Computed values

DFT (PBEsol) predicts that the (11-20) surface of VGe2Sb (space group R3m) (5.4 Å film) has a surface formation energy of 0.70 J m⁻².